MgCp2 adsorbed on W(110), with half a layer of O in threefold hollows (2×1), 0.88 intact molecules per nm² by r2SCAN+rVV10 (remark: partly dissociated, with a bond stretched by over 18%) -> deformation energy of the surface 0.53 eV, deformation energy of the adsorbate 2.91 eV, interaction energy of the deformed adsorbate and surface -5.06 eV, nonlocal dispersion term of the adsorption energy -0.88 eV
AlEt3 adsorbed on chlorinated monoclinic HfO2(-111), with 2.3 terminal Cl and 6.9 bridging Cl per nm², 0.76 intact molecules per nm² by r2SCAN+rVV10 -> deformation energy of the surface 0.05 eV, deformation energy of the adsorbate 0.15 eV, interaction energy of the deformed adsorbate and surface -1.00 eV, nonlocal dispersion term of the adsorption energy -0.48 eV
BCl₃ adsorbed on GaN(10-10) with one NH₂ on each top Ga and one H on each top N, 1.01 intact molecules per nm² by r2SCAN+rVV10 -> deformation energy of the surface 0.57 eV, deformation energy of the adsorbate 1.64 eV, interaction energy of the deformed adsorbate and surface -4.18 eV, nonlocal dispersion term of the adsorption energy -0.39 eV, zero-point energy change on adsorption 0.03 eV, highest harmonic wavenumber of the adsorbate 965 cm-1
iPrOH adsorbed on hydroxylated wurtzite ZnO(0001), with 5.6 bridging OH per nm², coverage 0.92 per nm², intact by r2SCAN+rVV10 (remark: the slab has an unscreened polarization field; at best metastable, as a reacted form is lower in r2SCAN+rVV10; a bond of the surface opens) -> deformation energy of the surface 0.72 eV, deformation energy of the adsorbate 0.39 eV, interaction energy of the deformed adsorbate and surface -2.43 eV, nonlocal dispersion term of the adsorption energy -0.31 eV
NH2 adsorbed on AlN(10-10), with one NH2 on each top Al and one H on each top N, 1.08 intact molecules per nm² by r2SCAN+rVV10 -> deformation energy of the surface 0.09 eV, deformation energy of the adsorbate 0.00 eV, interaction energy of the deformed adsorbate and surface -0.47 eV, nonlocal dispersion term of the adsorption energy -0.11 eV, zero-point energy change on adsorption 0.09 eV, highest harmonic wavenumber of the adsorbate 3472 cm-1
HCOOH adsorbed on fluorinated anatase TiO2(101), with 5.2 terminal F and 5.2 bridging F per nm², coverage 0.86 per nm², intact by r2SCAN+rVV10 -> deformation energy of the surface 0.98 eV, deformation energy of the adsorbate 0.10 eV, interaction energy of the deformed adsorbate and surface -1.64 eV, nonlocal dispersion term of the adsorption energy -0.25 eV, zero-point energy change on adsorption 0.08 eV, highest harmonic wavenumber of the adsorbate 3417 cm-1
W(CO)₆/fluorinated rutile-SnO₂(110) (F_t 4.7 nm⁻², F_br 4.7 nm⁻²), 0.78 intact molecules per nm² by r2SCAN+rVV10 (remark: the gap nearly closes, so it's sensitive to the cell and method) -> deformation energy of the surface 0.05 eV, deformation energy of the adsorbate 0.02 eV, interaction energy of the deformed adsorbate and surface -0.81 eV, nonlocal dispersion term of the adsorption energy -0.37 eV
MoO2Cl2 adsorbed on bare TaC(100), coverage 0.78 per nm², intact by r2SCAN+rVV10 -> deformation energy of the surface 1.75 eV, deformation energy of the adsorbate 5.48 eV, interaction energy of the deformed adsorbate and surface -12.75 eV, nonlocal dispersion term of the adsorption energy -0.62 eV, zero-point energy change on adsorption 0.02 eV, highest harmonic wavenumber of the adsorbate 670 cm-1